Formula  Symmetry  Method  Transport spin polarization (negative if minority spins dominate) [%]
V<sub>3</sub>C  I-4  DFT (r2SCAN)  0.0
NpRh<sub>2</sub>Si<sub>2</sub>  I4/mmm  DFT (r2SCAN)  0.0